Computed values

## cubic strontium fluoride (111) covered by monoclinic vanadium pentoxide (001)
r2SCAN+rVV10 results
separation work: 0.217 J/m2
smallest cross-interface atomic separation: 2.71 Å
dipole-induced potential shift at the interface: -0.249 eV

## hexagonal SrIn$_{2}$P$_{2}$(0001) covered by orthorhombic Ba$_{2}$ZnSb$_{2}$(110)
r2SCAN+rVV10 results
separation work: 0.851 J/m2
smallest cross-interface atomic separation: 3.06 Å
dipole-induced potential shift at the interface: -2.14 eV

## hexagonal cadmium(10$\bar{1}$0) covered by cubic iridium(110), lattice match 4
r2SCAN+rVV10 results
separation work: 3.57 J/m2
smallest cross-interface atomic separation: 2.71 Å
work function difference (Ir minus Cd): 0.881 eV

## Ni(111) on TaN(10−11) (ε-TaN structure)
r2SCAN+rVV10 results
ideal work of separation (W$_{sep}$): 3.62 J/m2
adhesion work (no more than twice the surface energy of the metal): 3.62 J/m2
contact angle: 62.4 °
equilibrium interface separation d$_{eq}$: 1.49 Å

## cubic silicon(110) covered by rhombohedral ferric oxide (01$\bar{1}$2)
r2SCAN+rVV10 results
separation work: 2.00 J/m2
smallest cross-interface atomic separation: 1.65 Å
dipole-induced potential shift at the interface: -0.539 eV

## silicon carbide (111)B (F$\bar{4}$3m) covered by cubic zinc gallate (111), lattice match 3
r2SCAN+rVV10 results
separation work: 3.38 J/m2
smallest cross-interface atomic separation: 1.65 Å
dipole-induced potential shift at the interface: -2.84 eV

## rhombohedral MgB$_{9}$N(0001) covered by trigonal strontium metaantimonate (11$\bar{2}$0), lattice match 2
r2SCAN+rVV10 results
separation work: 3.42 J/m2
smallest cross-interface atomic separation: 1.42 Å
dipole-induced potential shift at the interface: -0.508 eV

## orthorhombic LaOS(201) covered by cubic indium phosphide (100)
r2SCAN+rVV10 results
separation work: 0.867 J/m2
smallest cross-interface atomic separation: 2.12 Å
dipole-induced potential shift at the interface: 0.901 eV

## tetragonal germanium dioxide (110) covered by rhombohedral calcium stannate (01$\bar{1}$2)
r2SCAN+rVV10 results
separation work: 1.36 J/m2
smallest cross-interface atomic separation: 1.81 Å
dipole-induced potential shift at the interface: -2.13 eV

## cubic tantalum(110) covered by cubic iridium(110), lattice match 3
r2SCAN+rVV10 results
separation work: 6.92 J/m2
smallest cross-interface atomic separation: 2.58 Å
work function difference (Ir minus Ta): 0.125 eV

## orthorhombic barium carbonate (101) covered by orthorhombic sodium magnesium fluoride (010), lattice match 2
r2SCAN+rVV10 results
separation work: 0.773 J/m2
smallest cross-interface atomic separation: 2.09 Å
dipole-induced potential shift at the interface: 1.20 eV

## Fm-3m MgO(100) on F-43m InSb(110), fit 2
r2SCAN+rVV10 results
separation work: 0.256 J/m2
smallest cross-interface atomic separation: 3.28 Å
dipole-induced potential shift at the interface: -0.342 eV